{"compound": "tetragonal Pt2ZnGa", "space_group": "#123", "method": "r²SCAN", "shear modulus of elasticity [GPa]": 67.1, "Young's modulus E [GPa]": 181, "Poisson's ratio (μ)": 0.35, "mass per unit volume [g/cm³]": 15.1, "incompressibility K [GPa]": 200, "universal elastic anisotropy index": 0.60}
{"compound": "rhombohedral CdMn3I8", "space_group": "#166", "method": "r2SCAN+U+rVV10", "distance between the nearest manganese and iodine atoms [Å]": 2.92, "distance between the nearest cadmium and iodine atoms [Å]": 2.98}
{"compound": "NiCoTeO6", "space_group": "P42nm", "method": "r2SCAN+U", "magnitude of the spin contribution to the nickel magnetic moment in the presence of SOC [Bohr magnetons]": 1.53, "magnitude of the spin contribution to the cobalt magnetic moment in the presence of SOC [Bohr magnetons]": 1.45, "total spin mag. moment incl. SO coupling [μB per formula unit]": 3.00}
{"compound": "monoclinic KMnPuTe3", "space_group": "#11", "method": "r2SCAN+rVV10", "magnitude of the spin contribution to the manganese magnetic moment in the presence of SOC [Bohr magnetons]": 4.23, "magnitude of the spin contribution to the plutonium magnetic moment in the presence of SOC [Bohr magnetons]": 4.75, "total spin mag. moment incl. SO coupling [μB per formula unit]": 4.85}